Computed values

* CoGaHfOs [F-43m, no. 216], on the lattice of HfFeCoGa: DFT (PBEsol) (remark: without LO-TO splitting) highest zone-center phonon frequency 252 cm⁻¹
* Ba3Sc2Cu2O5S2 [I4/mmm]: GAM mean electron effective mass 0.49 electron masses
* Ag3O4Sb [P-43n, no. 218], +1% uniaxial strain along [110]: DFT (PBEsol) (remark: without LO-TO splitting) highest zone-center phonon frequency 620 cm⁻¹
* AcAg2BS2Se2 [C2, no. 5]: SevenNet-0 (machine-learned potential) formation energy -0.79 eV per atom
* ordered Ti0.5Hf0.5Zn2 [F-43m, no. 216]: HSE06 hybrid DFT calculated band gap 0.00 eV
* As2BaLu2 [I4/mmm, no. 139]: OFR2 volume 28.2 Å³ per atom
* MnSe2 [P-3m1, no. 164], on the lattice of MnS2: HSE06 hybrid DFT density of states within about 0.2 eV of the Fermi level 0.253 states/eV per atom, spin polarisation near the Fermi level 82.55 %, largest spin moment on one atom 3.582 μB [lab value: unstrained MnSe2 (cubic, Pa-3): ordered moment = 5 μB (for Mn, 4.2 K)]
* ordered SrBr0.75Cl1.25 [Pm, no. 6]: DFT (PBEsol) static dielectric constant 6.3
* TiMoN [Pmn21]: BEEF-vdW density of states within about 0.2 eV of the Fermi level 0.560 states/eV per atom
* Li5Mg [P-62m, no. 189], on the lattice of MgSn5: HSE06 hybrid DFT density of states within about 0.2 eV of the Fermi level 0.437 states/eV per atom
* CaCu2GeTe4 [I-42m, no. 121], -0.8% biaxial strain in the (100) plane: HSE06 hybrid DFT calculated band gap 1.40 eV
* orthorhombic CuO2Sr, -3% biaxial strain in the (010) plane, other dimensions held: r2SCAN meta-GGA energy relative to the unstrained cell 18.56 meV/atom, mean in-plane stress, positive in tension -7.527 GPa
* AgAlTe4Zn2 [I-42m, no. 121]: HSE06 hybrid DFT mean electron effective mass 0.13 electron masses
* rhombohedral InSe, -1% uniaxial strain along [1-100]: GW (G0W0@HSE06) calculated smallest direct gap 1.655 eV [lab value: unstrained InSe (rhombohedral, R3m): smallest direct gap = 1.35 eV]
* SnC7Si4 [P1]: GFN1-xTB (tight binding) (remark: without LO-TO splitting) highest zone-center phonon frequency 1480 cm⁻¹
* Cu6GeZn [P-6m2, no. 187]: r²SCAN+SOC density of states within about 0.2 eV of the Fermi level 0.285 states/eV per atom